When RhLa₂CaS₄O₂ [P1̄] is calculated with DFT (r2SCAN) (remark: doubtful: the cell and its end members may not have kept one structure), the energy of mixing from CaLa2RhO6 and CaLa2RhS6 in the R-3 structure is -62.19 meV/atom.